DFT results

r2SCAN+rVV10 with HSE06 band edges run on Fm-3m Pt(100) on P21/c HfO2(10-1) (remark: this method failed a lab check: a barrier's change between two metals on one substrate) finished: electron barrier = 3.04 eV, hole barrier = 2.62 eV; vs lab value: Pt on HfO2: Schottky barrier for electrons 3.3 eV (film, from band gap minus valence band offset, XPS), Schottky barrier for holes 2.8 eV (film, valence band top relative to Pt Fermi level, XPS)
r2SCAN+rVV10 run on Fm-3m CsF(110) on top of Pca21 ZrO2(110) finished: work of separation = 1.20 J/m², shortest distance across = 2.09 Å, interface dipole = -1.68 eV
r2SCAN+rVV10 with HSE06 band edges run on R-3m BaGeF6(11-20) on R-3m CuInO2(01-12) finished: valence offset (film less substrate) = -4.97 eV, conduction offset (film less substrate) = 1.90 eV
r2SCAN+rVV10 with HSE06 band edges run on Fd-3m La2Zr2O7(110) on Fd-3m La2Hf2O7(110) finished: valence offset (film less substrate) = -0.101 eV, conduction offset (film less substrate) = -0.459 eV